Simulation summary

We ran HSE06 on the (101̄0) surface plane of hexagonal Hf₂TlC (space group P6₃/mmc) (8.6 Å slab) and found that its work function is 3.62 eV.
We ran r2SCAN+SOC on the (110) surface plane of orthorhombic Ag₄Cu (space group Pmmm) (4.5 Å slab) and found that its work function is 4.59 eV.
We ran HSE06 on the (100) surface plane of tetragonal Ti₅In₂Sn (space group I4/mmm) (8.3 Å slab) and found that its work function is 4.24 eV.
When the (112̄0) surface plane of rhombohedral Zr₃NbC₂N₂ (space group R3̄m) (8.1 Å slab) is calculated with r2SCAN+SOC, the work function is 2.87 eV.
When the (100) surface plane of tetragonal HfZr₂CN₂ (space group I4/mmm) (9.7 Å slab) is calculated with r²SCAN, the work function is 2.86 eV.
We ran MGGAC on the (100) surface plane of tetragonal Ti₂VC₃ (space group I4/mmm) (7.5 Å slab) and found that its work function is 4.12 eV.
We ran vdW-DF2 on the (100) surface plane of orthorhombic TaNb₃C₂ (space group Pmn2₁) (9.2 Å slab) and found that its work function is 3.99 eV.
We ran r²SCAN on the (010) surface plane of monoclinic In₅Se (space group Cm) (7.7 Å slab) (remark: doubtful: the cells may differ in a second way, such as a distortion that only some of them made, so their differences needn't come from the stated change) and found that its work function is 4.13 eV.
When a (100)-cut slab of SrIr₂Si₂ (thickness: approx. 8 Å, indexing: ordered cell) is calculated with HSE06, the work function is 3.71 eV.
When the (010) surface plane of orthorhombic Ni₅As₂ (space group Ibam) (11.2 Å slab) is calculated with PBEsol, the work function is 4.72 eV.
We ran LDA on the (010) surface of Ti3C2N (space group Immm) (4.3 Å film) and found that its work function is 3.77 eV.
We ran HSE06 on the (101) surface plane of tetragonal Sc₅Au₄In (space group P4/mmm) (9.9 Å slab) and found that its work function is 3.78 eV.
We ran r²SCAN on the (110) surface plane of CsCl-type iron monosilicide (17.4 Å slab) and found that its work function is 4.97 eV.
We ran HSE12 on the (110) surface plane of tetragonal Zr₅TiZn₄ (space group P4/mmm) (9.2 Å slab) and found that its work function is 4.18 eV.
We ran LDA on a 2D form of monoclinic germanium carbide (space group P2/m) (1-layer slab) and found that its work function is 4.60 eV.
When the (100) surface of RuRh3 (space group I4/mmm) (7.5 Å film) is calculated with HSE06, the work function is 5.24 eV.
When the (10-10) surface of Sc6RhAs2 (space group P-62m) (6.3 Å film) is calculated with PBEsol, the work function is 3.17 eV.
When the (101) surface plane of tetragonal Ta₆Mo (space group I4/mmm) (9.6 Å slab) is calculated with WC, the work function is 3.19 eV.
When the (100) surface plane of tetragonal ScRhCu₂ (space group I4/mmm) (3.7 Å slab) is calculated with HSE06, the work function is 3.28 eV.
When a (110)-cut slab of Sc₂CoGa (around 9 angstroms thick, outermost gallium swapped out for ruthenium) is calculated with HSEsol (remark: doubtful), the work function is 3.75 eV.
We ran r2SCAN+SOC on the (110) surface plane of tetragonal Zr₂NbBi (space group P4/mmm) (7.8 Å slab) and found that its work function is 4.04 eV.
When the (010) surface plane of monoclinic Y₅TeSe₅ (space group C2/m) (8.6 Å slab) is calculated with PBEsol, the work function is 3.07 eV.
When the (100) surface plane of tetragonal CoNiCu (space group P4/nmm) (3.7 Å slab) is calculated with SCAN+rVV10, the work function is 4.40 eV.
When the (001) surface plane of tetragonal Ti₂Co (space group I4/mmm) (9.5 Å slab) is calculated with BLYP, the work function is 2.97 eV.